Computed values

Calculations on monoclinic SrP3 in C2/m with DFT-r2SCAN yield a shear modulus of 30 GPa and a Young's modulus of 74 GPa.